Calculated properties

| Compound | Space group | Case | Method | Result |
|---|---|---|---|---|
| AlGaInSb$_3$ | No. 156 | [1$\bar{1}$00] axis strained uniaxially by +1% | DFT (PBEsol) | atomic volume 30.9 Å³ per atom |
| Cl$_4$La$_3$O$_4$Pr | No. 107 | - | DFT (PBE) | ρ$_{calc}$ 5.380 g cm⁻³; average nearest-neighbor distance ⟨d$_{NN}$⟩ 2.638 Å; a-axis lattice constant 5.816 Å; unit-cell parameter c 13.93 Å; mean bond length between the Pr site and its 4 nearest neighbours 2.345 Å |
| BiGe$_2$Sb$_3$Te$_8$ | No. 8 | - | r2SCAN meta-GGA | a-axis lattice constant 27.14 Å; unit-cell parameter b 4.302 Å; unit-cell parameter c 7.493 Å; ρ$_{calc}$ 6.632 g cm⁻³; average nearest-neighbor distance ⟨d$_{NN}$⟩ 2.913 Å; cell angle beta (conventional cell) 94.93 ° |
| CuNb | No. 194 | - | MACE-MPA-0 (machine-learned potential) | elastic stiffness c11 114.7 GPa; elastic stiffness c12 205.8 GPa; elastic stiffness c13 106.5 GPa; elastic stiffness c33 145.4 GPa; elastic stiffness c44 27.73 GPa |
| Al$_3$GaN$_4$ | No. 8 | (001) biaxial strain, ε = -1.5% | DFT (PBEsol) | directionally averaged hole effective mass (harmonic mean) 0.664 m₀; elastic strain energy 6.035 meV/atom; average in-plane stress (tensile positive) -6.023 GPa |
| metallic silver (Ag) | No. 229 | - | PET-OMAD-S (machine-learned potential) | elastic stiffness c11 107.6 GPa; elastic stiffness c12 116.0 GPa; elastic stiffness c44 67.19 GPa |
| CrMoO6 | P4mm | - | r2SCAN meta-GGA | lowest Γ-point phonon frequency excluding acoustic modes (imaginary reported as negative) -941.9 cm^-1 |
| Ca2SbVO6 | I4/m | - | DFT-LDA | net magnetic moment μ 0.20 Bohr magnetons per atom |